Relaxed structures from a DFT study of a Si vacancy near the interface of HfO2/SiO2 on Si0.75Ge0.25(001) strained to Si

They can include metastable forms and reference structures, such as a clean host or a free molecule. Learned potentials proposed many of the starting structures, and made any amorphous part.

A periodic cell (Ge22H4Hf33O130Si99, charge +1, net moment 1 μB), relaxed in r2SCAN:
288
Lattice="10.8885 0 0 0 10.8885 0 1.0626 -0.3853 38.1647" pbc="T T T"
O 2.822 2.681 0.141
Si 2.431 6.75 0.101
O 7.99 8.22 0.116
Si 4.061 3.738 0.234
Si 1.525 1.705 0.347
Si 7.068 6.912 0.42
Si 9.359 9.021 0.407
Si 3.926 9.413 0.352
Si 7.514 1.766 0.478
Si 9.059 3.634 0.48
Si 8.516 0.032 1.702
Si 5.682 2.718 1.657
Ge 10.87 2.762 1.742
Ge 5.478 8.188 1.659
Ge 2.587 10.847 1.653
Si 3.108 5.389 1.769
Ge 8.404 5.521 1.787
Si 10.084 7.433 2.618
Si 4.169 1.36 2.933
Ge 1.417 4.223 3.006
Ge 6.922 9.661 2.971
Si 6.932 4.162 3.094
Si 1.252 9.345 3.071
Si 9.736 1.323 3.224
Si 4.262 6.864 3.184
Si 0.124 5.773 4.246
Ge 8.438 8.264 4.274
Si 5.537 0.104 4.388
Ge 2.873 2.791 4.369
Si 8.313 2.786 4.432
Si 2.842 8.265 4.438
Si 0.237 -0.001 4.532
Si 5.644 5.51 4.502
Si 6.926 1.437 5.745
Si 9.713 4.261 5.673
Si 1.547 1.439 5.831
Si 4.225 4.164 5.77
Si 1.501 6.899 5.76
Si 7.059 6.901 5.758
Si 4.248 9.607 5.79
Si 9.673 9.611 5.804
Ge 5.563 2.777 7.148
Si 11.054 2.863 7.11
Si 8.383 5.546 7.146
Si 5.657 8.252 7.136
Si 2.927 0.105 7.186
Ge 8.289 0.084 7.158
Ge 2.858 5.525 7.156
Ge 11.01 8.211 7.174
Si 9.696 1.476 8.489
Ge 6.968 4.187 8.516
Si 4.292 6.88 8.508
Ge 1.523 9.624 8.539
Si 4.257 1.428 8.597
Si 1.504 4.163 8.551
Si 9.682 6.857 8.602
Si 6.967 9.591 8.57
Si 5.65 0.079 9.944
Si 10.99 0.085 9.889
Si 2.908 2.848 9.907
Ge 8.319 2.769 9.947
Si 5.596 5.53 9.931
Ge 2.933 8.229 9.942
Si 8.323 8.242 9.949
Si 11.058 5.508 9.953
Si 1.514 1.45 11.131
Si 9.668 4.17 11.287
Si 1.534 6.86 11.32
Si 6.947 6.883 11.285
Si 4.335 9.607 11.29
Si 9.661 9.612 11.34
Si 6.97 1.397 11.392
Si 4.277 4.17 11.35
Ge 2.912 0.151 12.511
Ge 11.021 2.71 12.556
Ge 8.293 5.524 12.7
Si 2.943 5.583 12.705
Si 11.062 8.239 12.67
Si 8.301 0.028 12.801
Si 5.625 2.782 12.758
Ge 5.647 8.237 12.76
Ge 1.533 4.12 13.892
Si 1.611 9.636 13.878
Si 4.252 1.373 14.068
Si 9.739 1.36 14.069
Si 9.713 6.899 14.07
Si 6.952 4.141 14.163
Si 4.205 6.949 14.193
Ge 7.005 9.57 14.356
Si 2.61 2.542 15.238
Si 10.885 5.26 15.238
Si 0.513 0.212 15.312
Si 8.68 3.006 15.33
Si 3.224 8.806 15.354
Si 5.019 10.464 15.402
Si 5.81 5.791 15.461
Si 8.229 7.872 15.638
O 1.535 1.416 15.74
O 9.78 4.149 15.792
O 7.033 6.792 15.875
H 0.762 5.875 16.342
O 3.054 3.329 16.582
O 8.151 2.219 16.659
O 11.16 10.275 16.711
H 5.255 0.017 16.807
O 2.436 8.668 16.814
O 5.106 5.43 16.883
O 8.877 8.088 17.132
Si 1.246 9.384 17.684
Si 2.578 3.398 18.13
O 6.448 3.548 18.054
Si 7.84 2.724 18.17
O 1.051 3.988 18.221
O 10.02 5.921 18.166
Si 5.301 4.664 18.288
Si 9.766 7.508 18.374
O 11.193 8.271 18.381
O 9.21 3.479 18.646
O 2.673 1.917 18.745
O 3.81 4.24 18.799
Si 10.488 4.497 18.812
O 1.952 10.281 18.827
O 7.448 1.499 19.123
O 5.95 5.581 19.454
Si 2.062 0.766 19.685
O 8.986 7.741 19.802
O 0.56 1.279 20.054
O 6.664 10.064 20.142
Si 7.528 0.54 20.413
O 10.725 4.728 20.382
O 9.125 0.247 20.595
O 2.931 0.564 21.026
Si 6.395 5.179 20.965
Si 10.386 1.02 21.218
O 7.838 4.515 21.227
Si 9.193 7.981 21.398
Hf 6.004 8.787 21.473
O 5.291 4.141 21.586
O 6.395 6.648 21.676
O 10.373 8.934 21.749
O 7.072 1.201 21.807
O 3.256 5.738 21.818
Hf 9.719 4.447 21.994
O 4.157 8.209 22.049
O 10.03 2.402 22.066
O 9.32 6.565 22.242
O 7.858 8.565 22.229
O 2.863 3.119 22.322
Si 3.896 4.346 22.344
O 1.556 7.677 22.312
O 11.04 0.259 22.495
Si 3.02 7.163 22.532
O 5.39 10.259 22.74
Hf 3.158 1.008 22.939
O 11.302 4.792 23.305
Hf 0.7 9.211 23.287
O 2.591 9.937 23.448
Hf 7.588 6.616 23.501
Hf 6.585 0.822 23.697
O 4.906 1.927 23.754
O 1.6 1.786 23.886
O 3.849 4.58 24.001
O 6.481 4.98 23.974
Hf 10.443 1.51 24.117
O 8.869 4.837 24.111
O 8.416 1.951 24.169
O 3.351 7.184 24.208
O 5.886 7.587 24.212
Hf 1.859 3.8 24.324
Hf 4.443 9.168 24.292
O 11.472 7.8 24.824
Hf 10.441 6.001 24.895
O 10.652 10.574 24.9
O 8.746 7.42 24.954
Hf 5.049 5.891 25.137
O 6.238 10.112 25.05
O 3.729 0.294 25.236
Hf 7.513 3.575 25.17
O 11.008 3.044 25.414
O 1.391 5.447 25.627
O 6.591 1.635 25.71
Hf 4.553 2.157 25.89
O 2.728 2.977 26.048
O 5.599 3.977 26.084
Hf 2.16 7.285 26.172
O 3.725 8.734 26.199
O 6.72 6.226 26.481
O 3.768 5.991 26.66
O 8.628 9.723 26.692
O 9.806 5.957 26.775
Hf 8.319 7.537 26.947
Hf 6.841 10.596 26.913
O 1.476 0.737 27.016
O 1.291 9.076 27.048
Hf 10.545 10.382 26.953
O 8.011 3.707 27.067
Hf 3.037 10.429 27.08
O 9.946 1.414 27.198
Hf 0.946 2.675 27.298
O 4.712 0.84 27.523
O 6.521 8.764 27.718
Hf 6.525 4.865 28.042
O 1.943 6.849 28.24
O 9.984 7.887 28.212
O 7.29 1.083 28.349
O 10.406 3.87 28.37
Hf 8.896 2.452 28.541
O 2.256 3.731 28.469
O 4.922 3.605 28.594
Hf 3.388 5.421 28.621
O 8.033 6.117 28.712
Hf 9.968 5.811 28.926
O 5.234 6.333 28.998
O 10.633 10.283 29.046
O 2.769 9.671 29.051
Hf 0.835 8.458 29.167
Hf 5.622 1.832 29.351
O 0.929 1.808 29.516
Hf 5.806 8.26 29.544
O 7.307 3.412 29.566
O 5.438 10.411 29.813
O 3.754 1.443 30.054
Hf 2.373 2.899 30.336
O 11.071 6.888 30.317
O 9.282 1.824 30.446
O 2.941 5.053 30.514
O 7.419 8.127 30.539
Hf 3.644 10.308 30.676
Hf 10.905 0.434 30.755
O 9.534 4.617 30.902
O 4.432 8.402 31.043
O 0.894 9.306 31.088
O 5.865 2.447 31.403
Hf 7.938 3.179 31.554
O 1.961 0.797 31.763
O 1.061 3.655 31.774
Si 10.58 4.454 32.111
Si 7.723 8.362 32.106
O 3.506 3.317 32.208
O 7.105 4.872 32.246
O 2.4 7.162 32.412
O 9.182 7.826 32.439
Hf 11.169 7.826 32.362
O 7.457 9.914 32.446
O 9.893 0.034 32.465
Hf 2.512 5.13 32.539
Si 4.834 2.546 32.666
O 7.816 1.655 32.814
O 11.237 5.757 32.798
O 6.51 7.547 32.919
O 3.235 9.775 32.86
Si 8.41 0.188 33.083
Si 2.761 0.412 33.145
O 4.269 1.065 33.057
O 4.748 5.886 33.062
Hf 4.082 7.887 33.078
O 9.775 3.517 33.21
Si 6.392 5.89 33.237
O 5.426 3.264 34.014
O 11.268 8.55 34.241
O 1.929 0.701 34.467
O 2.5 5.031 34.506
O 8.243 -0.029 34.707
O 7.188 5.806 34.665
Si 9.974 3.345 34.865
O 3.453 7.492 34.957
O 11.503 2.811 35.215
O 8.794 2.405 35.409
O 9.607 4.805 35.437
O 3.48 2.455 35.513
Si 5.101 2.715 35.524
Si 2.521 6.279 35.505
O 9.328 7.334 35.535
Si 1.944 1.884 35.581
Si 8.476 5.959 35.65
Si 7.795 1.155 35.705
O 6.184 1.49 35.666
Si 10.86 7.911 35.659
O 1.023 6.708 35.944
O 5.427 3.691 36.807
O 3.084 5.638 36.928
O 11.009 8.838 37.044
O 1.823 1.208 37.052
O 7.801 5.857 37.134
O 8.106 0.709 37.224
H 10.69 3.604 37.332
H 5.595 9.624 37.299
O 3.891 7.874 37.986

A periodic cell (Ge22H4Hf33O130Si99, charge +1, net moment 1 μB), relaxed in r2SCAN:
288
Lattice="10.8885 0 0 0 10.8885 0 1.0626 -0.3853 38.1647" pbc="T T T"
Si 9.114 9.584 0.011
O 2.863 2.696 0.11
Si 2.398 6.862 0.147
Si 4.049 3.807 0.236
O 8.387 8.182 0.164
Si 1.586 1.7 0.337
Si 4.08 9.446 0.334
Si 7.267 6.983 0.436
Si 7.494 1.876 0.484
Si 9.146 3.639 0.504
Ge 5.615 8.197 1.634
Ge 2.694 10.851 1.621
Ge 0.065 2.757 1.746
Si 5.67 2.774 1.667
Si 8.438 0.149 1.76
Si 3.096 5.426 1.764
Ge 8.424 5.477 1.816
Si 4.246 1.332 2.936
Si 1.319 9.297 2.929
Si 9.979 6.971 2.974
Ge 7.016 9.586 3.037
Si 6.958 4.132 3.133
Ge 1.496 4.182 3.062
Si 4.353 6.844 3.142
Si 9.822 1.322 3.227
Si 5.591 0.051 4.395
Ge 2.933 2.719 4.381
Si 8.349 2.729 4.447
Si 2.868 8.213 4.373
Ge 8.446 8.153 4.391
Si 5.664 5.474 4.524
Si 0.185 5.558 4.469
Si 0.281 10.777 4.464
Si 1.576 1.341 5.807
Si 6.974 1.374 5.763
Si 4.262 4.107 5.793
Si 9.74 4.109 5.799
Si 1.59 6.843 5.793
Si 7.045 6.834 5.842
Si 4.267 9.539 5.776
Si 9.737 9.542 5.816
Si 2.963 0.04 7.179
Ge 8.347 0.017 7.165
Si 0.209 2.725 7.164
Ge 5.614 2.723 7.157
Ge 2.919 5.473 7.191
Si 8.409 5.475 7.191
Si 5.651 8.197 7.176
Ge 11.075 8.15 7.186
Si 9.735 1.38 8.545
Si 4.292 1.372 8.595
Si 1.545 4.094 8.559
Ge 6.999 4.121 8.559
Si 4.324 6.819 8.566
Si 9.727 6.803 8.614
Si 7.001 9.537 8.576
Ge 1.57 9.567 8.562
Si 5.686 0.029 9.946
Si 11.035 0.004 9.925
Si 2.948 2.789 9.915
Ge 8.358 2.705 9.969
Si 11.096 5.444 9.958
Si 5.636 5.47 9.964
Ge 2.963 8.174 9.971
Si 8.36 8.185 9.955
Si 1.552 1.394 11.147
Si 9.703 4.117 11.3
Si 1.561 6.802 11.337
Si 6.988 6.831 11.305
Si 4.372 9.562 11.302
Si 6.999 1.342 11.409
Si 4.309 4.111 11.37
Si 9.693 9.544 11.365
Ge 2.956 0.104 12.523
Ge 11.055 2.658 12.558
Si 2.975 5.531 12.714
Ge 8.335 5.476 12.71
Si 11.094 8.177 12.691
Si 8.333 -0.025 12.811
Si 5.659 2.729 12.775
Ge 5.681 8.191 12.761
Ge 1.561 4.07 13.896
Si 1.643 9.592 13.886
Si 4.286 1.327 14.09
Si 9.766 1.317 14.077
Si 9.745 6.849 14.093
Si 6.983 4.1 14.172
Si 4.234 6.909 14.194
Ge 7.03 9.523 14.364
Si 2.637 2.499 15.241
Si 10.92 5.21 15.248
Si 0.541 0.171 15.311
Si 8.71 2.966 15.332
Si 3.253 8.763 15.366
Si 5.049 10.414 15.417
Si 5.835 5.755 15.457
Si 8.249 7.831 15.638
O 1.566 1.37 15.75
O 9.817 4.098 15.808
O 7.06 6.747 15.892
H 0.805 5.818 16.35
O 3.065 3.305 16.581
O 8.171 2.188 16.664
O 11.181 10.235 16.712
H 5.289 -0.042 16.823
O 2.464 8.635 16.831
O 5.104 5.409 16.872
O 8.894 8.073 17.131
Si 1.267 9.351 17.688
O 6.472 3.553 18.043
Si 2.591 3.375 18.126
Si 7.853 2.713 18.163
O 1.065 3.966 18.234
O 10.026 5.899 18.156
Si 5.308 4.65 18.277
Si 9.781 7.487 18.368
O 11.212 8.24 18.389
O 2.685 1.893 18.738
O 9.222 3.458 18.658
O 3.823 4.215 18.799
Si 10.499 4.481 18.807
O 1.957 10.256 18.838
O 7.437 1.498 19.119
O 5.942 5.577 19.446
Si 2.062 0.751 19.677
O 8.995 7.723 19.795
O 0.561 1.276 20.037
O 6.662 10.065 20.131
Si 7.526 0.541 20.403
O 10.725 4.732 20.378
O 9.122 0.251 20.587
O 2.922 0.564 21.028
Si 6.378 5.183 20.957
Si 10.385 1.027 21.201
O 7.824 4.529 21.232
Si 9.189 7.982 21.387
Hf 5.993 8.792 21.457
O 5.278 4.147 21.586
O 6.371 6.652 21.668
O 10.355 8.951 21.743
O 7.071 1.206 21.797
O 3.245 5.749 21.816
O 10.022 2.409 22.05
Hf 9.708 4.457 21.978
O 4.144 8.223 22.05
O 9.319 6.574 22.244
O 7.845 8.561 22.21
O 2.841 3.134 22.316
Si 3.882 4.355 22.34
O 1.542 7.691 22.3
O 11.044 0.277 22.482
Si 3.005 7.175 22.523
O 5.39 10.267 22.724
Hf 3.137 1.026 22.935
O 11.283 4.808 23.297
Hf 0.687 9.229 23.272
O 2.579 9.949 23.443
Hf 7.569 6.623 23.483
Hf 6.57 0.842 23.68
O 4.893 1.949 23.732
O 1.582 1.808 23.888
O 3.833 4.586 24.001
O 6.459 4.993 23.977
Hf 10.426 1.535 24.097
O 8.849 4.854 24.105
O 8.399 1.976 24.159
O 3.333 7.192 24.2
O 5.87 7.6 24.201
Hf 1.837 3.822 24.32
Hf 4.433 9.18 24.269
O 11.452 7.822 24.809
Hf 10.42 6.026 24.875
O 8.718 7.445 24.937
O 10.625 10.599 24.88
O 6.207 10.139 25.041
Hf 5.028 5.911 25.135
O 3.705 0.333 25.211
Hf 7.498 3.597 25.166
O 10.986 3.066 25.406
O 1.366 5.472 25.618
O 6.57 1.662 25.698
Hf 4.531 2.194 25.863
O 2.705 3.006 26.051
O 5.579 4.003 26.094
Hf 2.145 7.31 26.151
O 3.704 8.764 26.176
O 6.687 6.264 26.48
O 3.747 6.013 26.661
O 8.592 9.765 26.666
O 9.772 5.982 26.754
Hf 6.811 -0.249 26.898
Hf 8.284 7.581 26.923
Hf 10.51 10.416 26.928
O 1.443 0.77 27.004
O 1.268 9.114 27.012
Hf 3.012 10.47 27.041
O 7.983 3.745 27.066
O 9.912 1.447 27.186
Hf 0.925 2.709 27.294
O 4.676 0.892 27.507
O 6.488 8.81 27.705
Hf 6.495 4.906 28.041
O 1.924 6.89 28.216
O 9.963 7.936 28.159
O 7.252 1.122 28.345
O 10.378 3.901 28.355
Hf 8.863 2.484 28.528
O 2.225 3.78 28.472
O 4.887 3.664 28.619
Hf 3.364 5.463 28.634
O 8.01 6.161 28.703
Hf 9.941 5.845 28.878
O 5.207 6.383 29.001
O 2.763 9.702 29.006
O 10.606 10.325 29.021
Hf 0.824 8.507 29.105
Hf 5.583 1.87 29.349
O 0.911 1.854 29.51
Hf 5.761 8.319 29.529
O 7.279 3.451 29.562
O 5.392 10.468 29.809
O 3.718 1.492 30.059
Hf 2.347 2.954 30.343
O 11.047 6.933 30.257
O 9.258 1.861 30.431
O 2.886 5.108 30.531
O 7.37 8.204 30.526
Hf 10.882 0.478 30.729
Hf 3.585 10.347 30.658
O 9.515 4.64 30.893
O 4.396 8.453 31.038
O 0.923 9.35 31.022
O 5.839 2.487 31.402
Hf 7.911 3.222 31.541
O 1.935 0.842 31.762
O 1.046 3.673 31.802
Si 10.562 4.481 32.099
Si 7.697 8.395 32.094
O 3.493 3.376 32.232
Hf 11.147 7.842 32.236
O 7.07 4.904 32.26
O 9.87 0.07 32.433
O 2.384 7.201 32.397
O 9.158 7.836 32.367
O 7.443 9.937 32.493
Hf 2.493 5.172 32.584
Si 4.82 2.59 32.673
O 7.799 1.696 32.802
O 11.213 5.801 32.752
O 3.213 9.826 32.849
O 6.489 7.571 32.912
Si 8.4 0.234 33.079
Si 2.74 0.46 33.142
O 4.247 1.116 33.07
O 4.712 5.925 33.121
Hf 4.053 7.941 33.072
O 9.761 3.565 33.217
Si 6.363 5.921 33.258
O 5.425 3.305 34.019
O 11.218 8.687 34.051
O 1.918 0.755 34.47
O 2.34 5.228 34.559
O 8.268 0.06 34.714
O 7.172 5.834 34.686
Si 9.98 3.423 34.869
O 3.408 7.626 34.963
O 11.498 2.862 35.229
O 8.778 2.517 35.432
O 9.653 4.912 35.41
O 9.258 7.461 35.395
O 3.47 2.533 35.509
Si 5.097 2.78 35.537
Si 2.409 6.487 35.549
Si 10.742 8.143 35.466
Si 1.943 1.933 35.589
Si 8.495 6.043 35.612
Si 7.808 1.24 35.712
O 6.194 1.564 35.701
O 11.843 7.077 35.991
O 10.685 9.328 36.659
O 5.414 3.777 36.807
O 2.878 5.823 36.996
O 1.846 1.234 37.053
O 7.932 5.993 37.14
O 8.158 0.768 37.223
H 10.715 3.655 37.343
H 5.771 9.667 37.296
O 4.098 7.882 37.936

A periodic cell (Ge22H4Hf33O130Si99, charge +2), relaxed in r2SCAN:
288
Lattice="10.8885 0 0 0 10.8885 0 1.0626 -0.3853 38.1647" pbc="T T T"
Si 2.429 6.887 0.089
O 2.844 2.704 0.159
Si 4.021 3.831 0.233
Si 7.136 7.34 0.268
Si 1.523 1.761 0.373
Si 3.989 9.519 0.388
Si 9.152 3.808 0.475
Si 7.538 1.957 0.561
Si 5.65 2.834 1.614
Ge 8.512 5.846 1.617
Ge 2.552 -0.015 1.657
Si 8.498 0.203 1.736
Si 3.087 5.484 1.743
Ge 5.517 8.28 1.698
Ge 10.917 2.881 1.764
Si 4.199 1.381 2.946
Si 7.05 4.312 2.995
Si 10.091 7.233 3.05
Ge 6.997 9.701 3.008
Ge 1.485 4.275 3.065
Si 1.23 9.286 3.085
Si 9.828 1.399 3.221
Si 4.314 6.883 3.169
Si 5.577 0.13 4.396
Ge 2.925 2.806 4.382
Si 8.354 2.85 4.386
Si 2.862 8.238 4.44
Ge 8.425 8.305 4.402
Si 0.238 -0.015 4.528
Si 5.693 5.527 4.48
Si 0.204 5.67 4.479
Si 6.962 1.495 5.727
Si 1.588 1.421 5.822
Si 4.284 4.181 5.778
Si 9.73 4.203 5.779
Si 7.054 6.903 5.814
Si 4.266 9.621 5.786
Si 1.584 6.907 5.861
Si 9.702 9.646 5.875
Si 2.962 0.11 7.195
Ge 8.312 0.143 7.175
Si 0.201 2.814 7.152
Ge 5.609 2.801 7.16
Ge 2.941 5.533 7.206
Si 8.405 5.555 7.187
Ge 11.056 8.233 7.216
Si 5.655 8.265 7.161
Si 9.728 1.474 8.549
Si 4.294 1.441 8.6
Si 1.55 4.156 8.558
Ge 6.997 4.199 8.558
Si 4.337 6.892 8.568
Si 9.716 6.872 8.625
Ge 1.565 9.644 8.577
Si 6.988 9.618 8.569
Si 11.022 0.083 9.927
Si 2.944 2.852 9.919
Si 5.676 0.093 9.953
Ge 8.351 2.786 9.977
Si 5.636 5.541 9.973
Si 11.095 5.509 9.956
Ge 2.963 8.243 9.975
Si 8.348 8.263 9.952
Si 1.549 1.46 11.151
Si 9.705 4.185 11.306
Si 1.562 6.861 11.334
Si 6.987 6.902 11.309
Si 4.37 9.623 11.312
Si 6.997 1.404 11.408
Si 4.306 4.173 11.371
Si 9.686 9.612 11.365
Ge 2.946 0.163 12.525
Ge 11.05 2.72 12.565
Ge 8.335 5.544 12.713
Si 2.97 5.587 12.717
Si 11.087 8.237 12.684
Si 8.324 0.034 12.815
Si 5.653 2.786 12.775
Ge 5.678 8.251 12.774
Ge 1.557 4.128 13.903
Si 1.639 9.643 13.879
Si 4.281 1.381 14.09
Si 9.764 1.37 14.075
Si 9.744 6.909 14.096
Si 6.982 4.156 14.165
Si 4.231 6.958 14.197
Ge 7.026 9.582 14.375
Si 2.629 2.546 15.244
Si 0.532 0.213 15.311
Si 8.704 3.017 15.331
Si 10.915 5.266 15.257
Si 3.244 8.809 15.362
Si 5.038 10.467 15.423
Si 5.83 5.798 15.462
Si 8.245 7.883 15.647
O 1.557 1.414 15.739
O 9.809 4.151 15.8
O 7.051 6.801 15.877
H 0.801 5.873 16.357
O 8.155 2.227 16.647
O 3.057 3.344 16.583
O 11.17 10.267 16.701
H 5.276 0.017 16.827
O 2.444 8.659 16.812
O 5.114 5.432 16.874
O 8.885 8.106 17.138
Si 1.254 9.379 17.68
O 6.441 3.544 18.046
Si 2.576 3.406 18.131
O 10.021 5.924 18.149
Si 7.837 2.726 18.16
O 1.047 3.988 18.221
Si 5.298 4.664 18.28
Si 9.772 7.51 18.374
O 11.2 8.27 18.384
O 9.201 3.486 18.642
O 2.678 1.923 18.736
O 3.805 4.253 18.796
Si 10.482 4.502 18.804
O 1.961 10.284 18.813
O 7.449 1.491 19.099
O 5.947 5.582 19.445
Si 2.061 0.771 19.669
O 8.985 7.729 19.798
O 11.444 1.282 20.027
O 6.663 10.058 20.115
Si 7.527 0.533 20.388
O 10.71 4.74 20.374
O 9.123 0.242 20.576
O 2.924 0.564 21.012
Si 6.373 5.172 20.958
Si 10.384 1.019 21.192
O 7.816 4.515 21.228
Si 9.177 7.975 21.394
Hf 5.989 8.784 21.44
O 5.27 4.133 21.575
O 6.365 6.64 21.672
O 10.345 8.941 21.747
O 7.067 1.199 21.78
O 3.239 5.731 21.812
O 10.017 2.398 22.044
Hf 9.699 4.444 21.977
O 4.148 8.203 22.061
O 9.307 6.563 22.244
O 7.832 8.554 22.211
O 2.832 3.118 22.309
Si 3.875 4.337 22.335
O 1.542 7.679 22.29
O 11.052 0.267 22.468
Si 3.001 7.156 22.52
O 5.386 10.252 22.707
Hf 3.131 1.01 22.924
O 11.278 4.791 23.293
Hf 0.688 9.213 23.266
O 2.579 9.934 23.432
Hf 7.556 6.603 23.484
Hf 6.565 0.828 23.663
O 4.885 1.929 23.722
O 1.581 1.791 23.887
O 3.829 4.562 23.998
O 6.453 4.968 23.98
Hf 10.423 1.519 24.086
O 8.843 4.834 24.098
O 8.395 1.958 24.152
O 3.325 7.166 24.199
O 5.864 7.573 24.215
Hf 1.832 3.803 24.317
Hf 4.432 9.157 24.257
O 11.45 7.801 24.8
Hf 10.416 6.008 24.864
O 8.712 7.424 24.934
O 10.622 10.58 24.866
O 6.209 10.117 25.017
Hf 5.021 5.883 25.139
O 3.704 0.309 25.206
Hf 7.496 3.575 25.167
O 10.98 3.043 25.404
O 1.357 5.45 25.616
O 6.563 1.637 25.687
Hf 4.523 2.172 25.854
O 2.697 2.986 26.052
O 5.575 3.975 26.098
Hf 2.146 7.283 26.142
O 3.704 8.739 26.166
O 6.684 6.229 26.485
O 9.758 5.942 26.742
O 3.74 5.976 26.667
O 8.589 9.736 26.654
Hf 8.273 7.554 26.914
Hf 10.507 10.387 26.91
Hf 6.811 10.614 26.874
O 1.438 0.742 27.004
O 1.266 9.085 27
Hf 3.011 10.445 27.029
O 7.973 3.706 27.074
O 9.906 1.415 27.18
Hf 0.918 2.679 27.286
O 4.664 0.874 27.503
O 6.478 8.783 27.681
Hf 6.485 4.871 28.043
O 9.957 7.9 28.138
O 1.922 6.856 28.212
O 7.242 1.084 28.334
O 10.367 3.86 28.36
Hf 8.852 2.441 28.523
O 2.212 3.741 28.486
O 4.877 3.633 28.629
Hf 3.354 5.423 28.64
O 8.005 6.116 28.71
Hf 9.934 5.807 28.847
O 5.194 6.352 29.002
O 2.761 9.667 28.99
O 10.6 10.287 29.004
Hf 0.82 8.469 29.081
Hf 5.572 1.826 29.339
O 0.898 1.822 29.526
Hf 5.745 8.295 29.5
O 7.265 3.399 29.569
O 5.374 10.437 29.797
O 3.707 1.459 30.072
O 11.034 6.887 30.232
O 9.231 1.791 30.432
Hf 2.338 2.916 30.359
O 7.361 8.182 30.489
O 2.878 5.052 30.55
Hf 3.566 10.311 30.647
Hf 10.875 0.428 30.711
O 9.504 4.545 30.938
O 4.393 8.423 31.027
O 0.93 9.305 30.996
O 5.848 2.39 31.417
Hf 7.902 3.156 31.536
O 1.919 0.801 31.772
O 1.057 3.614 31.85
Si 10.563 4.414 32.134
Si 7.686 8.35 32.056
O 7.03 4.829 32.246
Hf 11.139 7.784 32.192
O 3.523 3.336 32.286
O 9.147 7.797 32.335
O 9.871 0.001 32.421
O 2.387 7.146 32.371
O 7.425 9.891 32.476
Hf 2.498 5.125 32.608
Si 4.834 2.505 32.689
O 11.2 5.759 32.743
O 3.184 9.768 32.837
O 7.829 1.652 32.861
O 6.478 7.514 32.868
Hf 4.047 7.9 33.038
Si 8.405 0.169 33.053
Si 2.722 0.4 33.143
O 4.237 1.04 33.079
O 4.7 5.871 33.161
Si 6.354 5.872 33.235
O 9.788 3.516 33.291
O 11.235 8.666 33.983
O 5.504 3.143 34.052
O 1.927 0.708 34.49
O 2.242 5.302 34.577
O 7.191 5.785 34.647
O 8.289 -0.062 34.703
Si 10.039 3.377 34.921
O 3.403 7.661 34.949
O 11.58 2.864 35.251
O 9.295 7.407 35.319
Si 10.711 8.227 35.414
O 8.936 2.359 35.546
O 9.613 4.83 35.498
Si 2.357 6.576 35.541
Si 1.99 1.886 35.6
O 3.553 2.407 35.555
Si 5.178 2.682 35.578
Si 8.496 6.024 35.581
Si 7.931 1.11 35.724
O 6.352 1.519 35.883
O 11.848 7.258 36.064
O 10.476 9.538 36.427
O 5.421 3.747 36.808
O 2.846 5.863 36.973
O 1.83 1.229 37.081
O 7.878 6.083 37.097
O 8.469 0.448 37.243
H 10.814 3.594 37.309
H 5.707 9.801 37.397
Si 9.512 9.828 37.685
O 4.06 7.944 37.924
O 8.711 8.444 37.908
